Simulation summary

According to r2SCAN meta-GGA, orthorhombic lithium magnesium iodide Li2MgI4 [Imma] has a volume of 30.5 Å³ per atom.
At the r2SCAN meta-GGA level, tetragonal intermetallic MgScAl6 [P4/mmm] shows a density of states within about 0.2 eV of the Fermi level of 0.360 states/eV per atom.
At the EAM (force field) level, tetragonal intermetallic CoAg [P4/nmm] shows an elastic constant C44 of 69.64 GPa, a Poisson's ratio (Hill average) of 0.347, a longitudinal speed of sound in a polycrystal of 4.495 km/s, a transverse speed of sound in a polycrystal of 2.173 km/s and an elastic Debye temperature of 300.1 K.
According to MVS, rhombohedral B1 N1 [R3m] has an electron effective mass of 0.47 electron masses.
According to DFT (PBEsol), tetragonal intermetallic IrRh2Pt12 [I4/m] (5 GPa) has a reflectance at 589 nm of 78.36 %, a refractive index at 589 nm of 2.088, an extinction coefficient at 589 nm of 5.390, a refractive index at 193 nm of 1.140 and an extinction coefficient at 193 nm of 1.389.
According to SevenNet-l3i5 (machine-learned potential), cubic intermetallic MnCoPtAl [F-43m] (remark: without LO-TO splitting) has a highest zone-center phonon of 241 cm⁻¹.
At the r2SCAN meta-GGA level, monoclinic intermetallic Mn3Pt7 [C2/m] shows a shortest distance from Pt to its first shell of neighbours of 2.718 Å and a longest distance from Pt to its first shell of neighbours of 2.813 Å.
At the HLE16 level, orthorhombic potassium iron selenide K2FeSe2 [Ibam] shows a magnetic moment of 0.80 μB per atom.
According to rev-vdW-DF2, trigonal Cd1 Pb5 Se3 Te3 [P3m1] (-3% (11-20) biaxial strain) has a calculated band gap of 0.44 eV.
According to HSE06 hybrid DFT, hexagonal iron boride FeB2 [P6/mmm] (at the lattice parameters of AlB2) has a magnetic moment of 1.20 μB per atom.
According to PET-OMat-S (machine-learned potential), Zn7STe6 [I-4m2] has a shear modulus (Hill average) of 21.75 GPa, a Young's modulus (Hill average) of 56.14 GPa, an elastic constant C11 of 80.71 GPa, an elastic constant C12 of 19.96 GPa, an elastic constant C13 of 34.58 GPa and an elastic constant C33 of 62.86 GPa.
At the revTPSS level, CrMoO6 [P4/mmm] shows a calculated band gap of 0.00 eV.
According to HSE06+D3, cubic H4 Si1 [I-43m] ((111) in-plane biaxial strain of -2.4%, no out-of-plane cell relaxation) has a calculated smallest direct gap of 8.246 eV.
At the DFT (PBEsol) level, RuZrNbN2 [R3m] (-3% uniaxial strain along [0001]) shows a volume of 12.0 Å³ per atom.
According to r²SCANh, trigonal Cd4 Pb4 S7 Se1 [P3m1] has a calculated smallest direct gap of 1.800 eV.
At the PET-MAD-S 1.6 (machine-learned potential) level, orthorhombic intermetallic ScZr2In3 [Cmmm] shows a formation energy of -0.45 eV per atom.